Simulation summary

At the HISS level, a regular O atom near the interface of HfO2 on Si(001) (0.0 Å into the Si from interface 1, the upper (001) face of Si against HfO2, total charge +1, reaction: H in a bond of the channel → H on the interface's O) (remark: one path at one site in one model; an end point may not be fully relaxed; the path dips below its start; not checked against measurements) shows a forward barrier of 1.87 eV.
At the PBEsol ΔSCF on r²SCAN+rVV10 geometries level, a C atom (bonded to 3 C and Ru) of intact adsorbed Ru(EtCp)2 on adsorbate-free Ge(100) with buckled Ge-Ge dimers in a p(2×2) arrangement (adsorbed at a surface density of 0.78 × 10¹⁴ per cm²) (remark: not checked against measurements; partly dissociated, with a bond stretched by over 18%; less sure, as electrons probably drifted into a level that the hole pulls down) shows a core-level C 1s binding-energy shift (relative to C bonded to 3 C and Ru in gaseous Ru(EtCp)2) of -0.08 eV.
According to PBEsol on rescaled r²SCAN geometries, interstitial P diffusion in titanium nitride (Fm-3m) (resting state: P_N + kicked-out N) (remark: not checked against measurements; the small cell strains the interstitial, raising its energy; the small cell strains the saddle, raising its energy; a lower path may have been missed) has a migration barrier for diffusion in three dimensions (without zero-point energy) of 1.71 eV and a migration barrier for diffusion in three dimensions (with zero-point energy from r2SCAN) of 1.68 eV.
At the HSE level, an Os atom occupying a Ga lattice site in IGZO (P2/m) (Ga and Zn ordered in rows, charge 0, spin 3/2, about Cs symmetry, nucleus: O with 2 Zn at 1.96 Å, 1 Ga at 2.00 Å and 1 Os at 2.22 Å, 2.22 Å from the atom with the most spin) shows a principal ¹⁷O hyperfine value (smallest in size) of -30.8 MHz, a principal ¹⁷O hyperfine value (middle in size) of -37.5 MHz, a principal ¹⁷O hyperfine value (largest in size) of -48.6 MHz and a core-polarization part of the isotropic ¹⁷O hyperfine coupling of 6.19 MHz.
According to r²SCAN, C on S's site next to Re on Mo's site in 2H-MoS2 (P63/mmc) (2H polytype, at the measured lattice, charge +1, atom: Mo with 1 C at 2.01 Å and 5 S at 2.41 to 2.44 Å, 2.0 Å from the defect) has a Bader charge of Mo (ground state) of 1.34 e and a change in the Bader charge of Mo (from the perfect crystal) of 0.08 e.
At the B2GP-PLYP-D3(BJ)//ωB97X-D3(BJ) level, the gas-phase ion-pair formation e⁻ + YCl3(NMe3) → YCl2(NMe3)⁺ + Cl⁻ + e⁻ (remark: not checked against measurements) shows a thermochemical threshold energy at 0 K of 7.60 eV.
At the r²SCAN level, a Ga vacancy defect complexed with an interstitial H atom in zinc-blende gallium arsenide (overall spin moment 1 μB when the defect charge is -1, 0 μB when it is -2) (remark: such values missed their lab check) shows an emission width at 0 K (electron capture at charge -1) of 0.10 eV and an emission width at 0 K (hole capture at charge -2) of 0.08 eV.
At the r²SCAN level, the F-43m AlSb host with magnesium incorporated at 1.56% of the aluminum lattice positions (2.7×10²⁰ cm⁻³) (neutral dopants in a periodic supercell, lattice constants fixed at the undoped r2SCAN+rVV10 values, without SOC) (remark: the same calculation in HSE06 missed its lab check) shows a calculated change in the band gap on doping (between the host-like band edges) of -0.022 eV.
At the rev-vdW-DF2 level, the transition state for F penetration into the Al-terminated Al3Ti(110) surface (F overlayer of areal density 5.7 nm⁻² (4 atoms per cell), most weakly held atom between its optimal sites on the surface and no more than 2.15 Å beneath it, remainder left adsorbed) shows a vibrational frequency of F in the fixed host (lower of two modes across the path) of 172 cm⁻¹ and a vibrational frequency of F in the fixed host (higher of two modes across the path) of 482 cm⁻¹.
At the RPBE ΔSCF on r²SCAN+rVV10 geometries level, an N atom (bonded to 2 C and Ti, and to Ti of the surface; one of 2 alike) of intact adsorbed Ti(NMe2)4 on clean C54 TiSi2(001) surface (adsorbed at a surface density of 0.64 × 10¹⁴ per cm²) (remark: not checked against measurements; the thin slab distorts; the surface is metastable, as it has a lower form; partly dissociated, with a bond stretched by over 18%) shows a core-level N 1s binding-energy shift (relative to N bonded to 2 C and Ti in gaseous Ti(NMe2)4, after adding the adsorbate-free surface's work function) of -1.04 eV.
According to rev-vdW-DF2, the dissociation of adsorbed CH3CH(CH3)OH into adsorbed CH3C(CH3)OH and H on Ir(111) with 1.9 preadsorbed Cp ligands per nm² (surface cell area 1.61 nm²) (remark: this method missed its lab check on clean surfaces' barriers; the layer has a lower arrangement that the search missed; it binds differently on the clean surface; the clean surface's cell may differ in width) has an energy of the transition state less that on the clean surface, both relative to the gas of 0.17 eV.
According to HSE, a Li atom occupying a Te lattice site in alpha-tellurium dioxide (remark: the host's gap may be too narrow) has a transition level above valence band (-1/-3) of 1.41 eV and a transition level below conduction band (-1/-3) of 2.78 eV.
At the optB88-vdW on rev-vdW-DF2 geometries level, an ordered monolayer of the thiol C11H25NS (R-SH → RS* + ½ H2, R = 11-aminoundecyl) on bare Ta(110) (5.21 molecules per nm², 2 per cell) (remark: this kind of calculation missed its lab check; such changes were mostly too negative; noisy by about 0.05 eV) shows a change in work function on coating of -2.07 eV.
According to r²SCAN+rVV10//rev-vdW-DF2, adsorbed H2 on CoAl(110) (mixed Al/Co termination, I precoverage 3.3 nm⁻²) (surface cell area 0.91 nm²) (remark: the same calculation in rev-vdW-DF2 missed its lab check on clean surfaces; an adsorbed state may be short-lived; only a state on top of the layer, and a chemisorbed one may have been missed; it may split as it lands; the slab's lower magnetic state isn't used) has an adsorption energy (negative if bound) of -0.05 eV.
At the r²SCAN ΔSCF on r²SCAN+rVV10 geometries level, a C atom (bonded to 3 H and Si; one of 3 alike) of intact adsorbed SiMe4 on clean (0001) surface of β-Si3N4 (adsorbed at a surface density of 0.67 × 10¹⁴ per cm²) (remark: its lab check passed, but had no case like this; the surface is metastable, as it has a lower form; at best metastable, as a reacted form is lower) shows a core-level C 1s binding energy (from the vacuum level of the adsorbate-free surface, calibrated to one measured line) of 290.19 eV.
According to r²SCAN, a Ga atom (with a share of the trapped electrons; neighbours O at 1.87, 1.91 and 1.91 Å; nearest metal In at 2.63 Å; 4.28 Å from the defect) at interstitial H (charge -1; as a hydroxyl; nearest metals Ga at 2.4 Å, In at 2.6 Å, Ga at 2.6 Å, Ga at 2.9 Å and In at 3.2 Å) in amorphous In-Ga mixed oxide with a molar In-to-Ga ratio of 1:5 (remark: such values missed their lab check; a learned potential made the glass; metals trap two of the electrons, and in HSE06 such forms are almost never as stable as charge +1; includes a lasting rearrangement of the glass) has a quadrupole coupling C_Q of ⁷¹Ga of -23.0 MHz and a field-gradient asymmetry η of 0.61.
According to PBE0-D3(BJ)/SMD//B3LYP-D4 with no outer waters, the aqueous conversion of [Ce(C6H5O3)(H2O)6]²⁺ (dodecahedral, doublet, ligand bound by 1 carbonyl O and 1 phenolic O) to [Ce(C6H5O3)(H2O)7]²⁺ (capped square antiprismatic, doublet, ligand bound by 1 carbonyl O and 1 phenolic O) (balanced by liquid water; ligand, in any protonation state: maltolate) (remark: not checked against measurements) has a standard Gibbs energy change at 25 °C of 8.2 kJ/mol.
At the optB88-vdW//rev-vdW-DF2 level, Al(C2H5)Br* splitting into AlBr* and C2H5* on the (110) facet of D0₂₃-ZrAl3, Al-terminated (remark: this method puts whole depositions too far uphill) shows a reaction energy (each species adsorbed separately) of 0.40 eV.
At the rev-vdW-DF2 level, the reaction Al(C2H5)3* → Al(C2H5)2* + C2H5* on Al-terminated RuAl(100) precovered with 2.5 (EtCp) per nm² (surface cell area 1.61 nm²) (remark: this method missed its lab check on clean surfaces' barriers; the barrier may be far too high, as the path may not begin at the reactant's lowest pose; the layer rearranges into a higher form than its reference, and a lower one may exist; the search may have missed a lower arrangement of the layer; any barrier to entering the layer is left out; no saddle, and the path may rise further) shows an energy of the proposed path's top relative to the gas-phase reactant of 0.21 eV.
According to PBEsol on HSE06 geometries, Cu on Zn's site next to Mg on Zn's site in wurtzite ZnO (P63mc) (charge 0, spin 1/2, about C1 symmetry, nucleus: Cu with 4 O at 1.89 to 2.04 Å, part of the defect and with the most spin) (remark: not checked against measurements) has a quadrupole coupling eQVzz/h of ⁶³Cu of -93.4 MHz.
At the ωB97M-V/SMD//B3LYP-D4 level, the aqueous cleavage of the Ti-N bond of Ti(NH2)3-NHTi(NH2)3 (a cluster model of a nitrogen-rich nitride of Ti) by HF2⁻ (3 added explicit waters, c(etchant) = 1 mol/L, via initial addition of the new group to the metal) (remark: this method missed its lab check; rough, as its top isn't a saddle; the metal has fewer neighbors than in many solids, so may react far more easily than its film; the metal may hold too few waters; ωB97M-V's barriers on metals are below measured ones; forms with a further bridge, which can be much lower, were left out) shows a log10 of the Eyring rate per bond in s⁻¹ (25 °C, 1 mol/L of etchant) of 5.5.
At the PBE0-D3(BJ) on r²SCAN+rVV10 geometries level, one HF molecule in GeS2 glass (one amorphous cell, at the diffusion path's bottleneck, nearest atom 2.38 Å from its center in the gas-free matrix, minimum penetrant–matrix distance H–S 2.01 Å) (remark: not checked against measurements; a learned potential made the glass) shows a barrier to permeation (highest point of the easiest path through the glass, relative to the free gas) of -0.03 eV and a barrier to diffusion (highest point of the easiest path through the glass, relative to the lowest site) of 0.39 eV.
According to GGA-PBEsol, a lone S ad-atom on Rh(110) has a distance to the nearest Rh atom (at its lowest site) of 2.28 Å, a height above the clean surface's outermost atom (at its lowest site) of 0.97 Å, a Bader charge (at its lowest site) of -0.37 e and a magnitude of its Hirshfeld spin moment (at its lowest site) of 0.00 μB.
At the r²SCAN level, an O atom (bonded to 2 In and 2 Zn; to 2 In and 1 Zn without the defect; 3.11 Å from the defect) at an O vacancy holding one H (charge +1; as H on metal; the missing O was bonded to 2 In and 2 Zn; nearest metals In at 1.9 Å, Zn at 2.0 Å, Zn at 2.4 Å, In at 2.6 Å and Ga at 3.5 Å) in amorphous oxide with a metal composition of In:Ga:Zn = 5:1:3 (remark: such values missed their lab check; a learned potential made the glass; the sign means little, as η is near 1) shows a quadrupole coupling C_Q of ¹⁷O of -2.64 MHz and a field-gradient asymmetry η of 0.93.
According to LAK on r²SCAN geometries, a Ga atom (bonded to 4 O at 1.80 to 1.86 Å) in amorphous Ga-Zn mixed oxide with a molar Ga-to-Zn ratio of 1:1 (melt-quench model no. 5, without defects) (remark: such values missed their lab check; a learned potential made the glass) has a quadrupole coupling C_Q of ⁷¹Ga of -9.7 MHz.
At the r²SCAN level, an interstitial N atom in 3C-silicon carbide (F-43m) (overall spin moment 1 μB when the defect charge is +2, 0 μB when it is +1) (remark: the spin is unsure; a lower electronic state was found; such values missed their lab check) shows a relaxation energy (charge +2, from the geometry of charge +1) of 0.40 eV, a Huang Rhys factor (charge +2, from the geometry of charge +1) of 6.3, an effective phonon energy (charge +2, along the +2/+1 configuration coordinate) of 57 meV, a relaxation energy (charge +1, from the geometry of charge +2) of 0.45 eV, a Huang Rhys factor (charge +1, from the geometry of charge +2) of 6.6 and an effective phonon energy (charge +1, along the +2/+1 configuration coordinate) of 62 meV.
At the r²SCAN level, Mo3Al (Pm-3n) (Cr3Si-type structure, in tension along [100], other stresses relaxed) (remark: this method missed its lab check; in r2SCAN an instability sets in before the peak) shows an ideal tensile strength (first peak of the true stress) of 41.0 GPa and a ratio of the ideal strength to the Young's modulus of 0.104.
According to LC-ωPBE-D3(BJ)/SMD//B3LYP-D4, hydrolysis of the Ge–O bond of Ge(OH)3-OSiH3 (a cluster model of SiGe oxide) in aqueous solution (associative path, 1 extra explicit water, pure water) (remark: this method missed its lab check) has a Gibbs energy of the reactant complex relative to the separated reactants (25 °C) of 18.1 kJ/mol, a Gibbs energy of the intermediate relative to the separated reactants (adduct, 25 °C) of 37.4 kJ/mol, a Gibbs energy of the second transition state relative to the separated reactants (Ge-O breaks and 2 H transfers, 25 °C) of 82.2 kJ/mol and a Gibbs energy of the product complex relative to the separated reactants (25 °C) of 29.2 kJ/mol.
At the HISS level, a Si dangling bond (backed by two Si and one Ge) with N in place of the Si near the interface of HfO2/SiO2 on Si0.5Ge0.5(001) strained to Si (interface 1 (upper (001) face of Si0.5Ge0.5 under SiO2), 0.6 Å into Si0.5Ge0.5) (remark: one site in one model; not checked against measurements) shows a passivation reaction energy (negative if exothermic) exchanging atoms with N2 molecules and Si (Fermi level at mid-gap of Si0.5Ge0.5) of 0.03 eV.
According to HSE06 on r²SCAN geometries, GaN (P63mc) with Sb on 2.78% of the N sites (1.2×10²¹ cm⁻³) (periodic array of neutral dopants, at the undoped r2SCAN lattice, no spin-orbit coupling) (remark: not checked against measurements) has a calculated mean energy of the lowest Sb p level in the gap (above the valence band edge) of 0.70 eV, a calculated bottom of the lowest Sb p level in the gap (above the valence band edge) of 0.54 eV, a calculated top of the lowest Sb p level in the gap (above the valence band edge) of 0.85 eV, a filling of the lowest Sb p level in the gap of 100 % and a share on Sb of the lowest Sb p level in the gap of 41 %.
According to harmonic transition-state theory on RPBE//rev-vdW-DF2, the reaction Cu(hfac)(cod)* → Cu(CF3C(O)CC(CF3)O)(cod)* + H* on Al-terminated θ-CuAl2(001) precovered with 13.7 H per nm² (1.83 nm² cell, cod: 1,5-cyclooctadiene, hfac: hexafluoroacetylacetonate) (remark: the surface itself rearranges; the layer rearranges into a higher form than its reference, and a lower one may exist; an adsorbed state may be short-lived; it may split as it lands; may include a further rebuilding of the surface; may be too fast, as any rise to the separated fragments isn't counted) has a log10 of the forward rate constant in s⁻¹ (200 °C) of -24.9, a log10 of the forward rate constant in s⁻¹ (300 °C) of -18.4 and a log10 of the forward rate constant in s⁻¹ (400 °C) of -13.8.
According to PBE0-D3(BJ)/SMD//B3LYP-D4, the solution-phase reaction HF + AlCl2(SbH2)(H2O) → AlFCl2(H2O) + SbH3 (solvent: water) (solutes in molecular (undissociated) form, 1 M in pure water, implicit solvation only) (remark: checked against only a few measurements; the continuum hydrates HF too weakly) has a Gibbs energy of reaction at 25 °C of -118.6 kJ/mol.